We ran r2SCAN+rVV10 with independent particles and HSE06's gap, at long wavelengths on DySb3S6 [P21/m] and found that its long-wave birefringence by independent particles is 0.389 and its long-wave refractive index by independent particles is 3.42.
When the gallium telluride Ga2Te5 [C2/m] is calculated with r2SCAN with independent particles and HSE06's gap, at long wavelengths, the long-wave birefringence by independent particles is 0.924 and the long-wave refractive index by independent particles is 3.73.
We ran r2SCAN with independent particles and HSE06's gap, at long wavelengths on chalcopyrite SnCdP2 and found that its long-wave birefringence by independent particles is 0.017 and its long-wave refractive index by independent particles is 3.15. In the lab, SnCdP2 (I-42d) shows a refractive index of 3.1 (chalcopyrite, at 1600 nm).